Calculations on the (10-10) surface of NiAs-type CrSb [P63/mmc] (7.0 Å film) with PBE yield a work function of 4.82 eV. With PBEsol, we obtain for the (100) surface plane of OsRuAl$_4$ [C2/m] (thickness t = 8.4 Å) a work function of 3.11 eV. With r2SCAN, we obtain for the (001) surface plane of Co$_2$NiCu$_2$ [Immm] (thickness t = 12.4 Å) a work function of 4.17 eV. Calculations on the (001) surface plane of rocksalt aluminium arsenide (thickness t = 13.1 Å) with optB88-vdW yield a work function of 4.79 eV. With r2SCAN, we obtain for the (10-10) surface plane of HfTiN$_2$ [P-3m1] (thickness t = 10.5 Å) a work function of 4.08 eV. With PBE, we obtain for the (11-20) surface plane of NdY [R-3m] (thickness t = 3.6 Å) (remark: not the ground state) a work function of 2.78 eV. Calculations on the (11-20) surface plane of TiNbAlC [P-3m1] (thickness t = 4.6 Å) with r2SCAN yield a work function of 3.73 eV. With PBE, we obtain for a neutral tellurium-on-hafnium antisite in a sheet of hafnium(IV) telluride (36-atom simulation cell) a work function of 4.56 eV. Calculations on the (100) surface plane of rutile iridium dioxide (thickness t = 4.5 Å) with r2SCAN+D3(BJ) yield a work function of 6.03 eV. When the (110) surface of GaSb (F-43m) is measured, the work function is 4.76 eV (single crystal, (110) face, p-type). With PBEsol, we obtain for the (110) surface plane of cubic gallium(III) antimonide (thickness t = 6.5 Å) a work function of 4.66 eV. With r2SCAN, we obtain for the (100) surface plane of D022 VPt$_3$ (thickness t = 3.8 Å) (remark: doubtful) a work function of 5.42 eV. Calculations on the (100) surface plane of HfTiSi$_2$ [Pmn2$_1$] (thickness t = 7.4 Å) with revPBE yield a work function of 3.64 eV. With r2SCAN+rVV10, we obtain for the (100) surface plane of Pb$_2$SnSe$_3$ [Immm] (thickness t = 10.7 Å) a work function of 4.17 eV. With r2SCAN, we obtain for a thin (001)-oriented layer of germanium oxide (ca. 9 Å thick, outermost oxygen exchanged for tellurium) a work function of 5.92 eV. Calculations on a two-dimensional crystal of PdTa$_2$S$_3$TeSe$_2$ with PBE (remark: doubtful) yield a work function of 5.27 eV. With rVV10, we obtain for the (010) surface plane of CaHfSi$_2$ [Amm2] (thickness t = 10.0 Å) a work function of 3.82 eV. With r2SCAN, we obtain for a neutral missing tellurium atom (site 2 of 2) in a sheet of molybdenum(IV) telluride (36-atom simulation cell) a work function of 4.69 eV. Calculations on the (11-20) surface plane of HfMoC [P3m1] (thickness t = 6.3 Å) with PBE yield a work function of 3.35 eV. With r2SCAN+rVV10, we obtain for the (001) surface plane of MoPt2-type VPt$_2$ [Immm] (thickness t = 12.6 Å) a work function of 5.33 eV. Calculations on the (11-20) surface plane of TiTaSi$_2$ [P-6m2] (thickness t = 5.8 Å) with PBEsol yield a work function of 3.54 eV. Calculations on the (100) surface of TiVO4 [Pmn21] (5.8 Å film) with PBE yield a work function of 4.66 eV. Calculations on the (10-10) surface plane of δ-AuSn (thickness t = 7.5 Å) with PBEsol yield a work function of 4.24 eV. With PBEsol, we obtain for the (001) surface of MgAg2 [Cmcm] (4.8 Å film) (remark: doubtful: the k-mesh, or the interpolation on it, may be too coarse) a work function of 4.07 eV. Calculations on the (100) surface of rutile CrO2 [P42/mnm] (4.4 Å film) with LDA yield a work function of 6.03 eV. With LDA, we obtain for the (11-20) surface plane of Mo$_3$CrN$_4$ [P-6m2] (thickness t = 7.0 Å) (remark: doubtful) a work function of 4.68 eV. With LDA, we obtain for the (110) surface plane of copper(II) telluride [Fm-3m] (thickness t = 9.5 Å) a work function of 4.90 eV. With PBE, we obtain for the (100) surface of Hf4CN [Cmmm] (3.8 Å film) a work function of 3.88 eV. Calculations on a chlorine dopant on a selenium site (next to 1 Hf and 2 Ta) in a sheet of HfTaSe$_4$ (6.25% Cl doping) with PBE yield a work function of 4.82 eV. Calculations on Ga substituting for Si in a sheet of Si2CO2 (1 in 8) with PBE+D3(BJ) (remark: doubtful) yield a work function of 7.21 eV. With r2SCAN, we obtain for the (110) surface plane of YInN$_2$ [P4/mmm] (thickness t = 4.8 Å) a work function of 3.67 eV. With PBE, we obtain for the (010) surface of TaNbGa6 [C2/m] (7.7 Å film) a work function of 4.26 eV. Calculations on a two-dimensional crystal of PtTe [R-3m] (1 monolayer) with r2SCAN yield a work function of 4.77 eV.